Computed values

When Ba2Ru2Ge2C (C2/m) is calculated with DFT (r2SCAN), the nearest neighbours (Ru–C) is 1.86 Å, the nearest neighbours (Ru–Ge) is 2.46 Å and the nearest neighbours (Ba–C) is 3.04 Å.
We ran DFT (r2SCAN) on Nb5Ru6Zn (Cmmm) and found that its nearest neighbours (Nb–Ru) is 2.62 Å and its nearest neighbours (Ru–Zn) is 2.69 Å.
We ran DFT (r2SCAN) on Mg4RhSn2 (Cmmm) and found that its nearest neighbours (Rh–Sn) is 2.84 Å, its nearest neighbours (Mg–Sn) is 2.90 Å and its nearest neighbours (Mg–Rh) is 2.91 Å.
When LiSrIrH6 (F-43m) is calculated with DFT (r2SCAN), the nearest neighbours (Ir–H) is 1.67 Å, the nearest neighbours (Li–H) is 2.59 Å and the nearest neighbours (Sr–H) is 2.59 Å.
We ran DFT (r2SCAN) on Cr6AlSi (Pm-3) and found that its nearest neighbours (Cr–Cr) is 2.27 Å, its nearest neighbours (Cr–Si) is 2.58 Å and its nearest neighbours (Cr–Al) is 2.60 Å.
When BaZr4Te8 (R-3m) is calculated with r²SCAN+rVV10, the nearest neighbours (Zr–Te) is 2.88 Å and the nearest neighbours (Ba–Te) is 3.37 Å.
When C26H28CoF2N4O10 (P-1) is calculated with r²SCAN+rVV10, the nearest neighbours (C–C) is 1.38 Å and the nearest neighbours (Co–O) is 2.05 Å.
When VWSi4 (C2/m) is calculated with DFT (r2SCAN), the nearest neighbours (Si–Si) is 2.55 Å, the nearest neighbours (V–Si) is 2.55 Å and the nearest neighbours (W–Si) is 2.60 Å.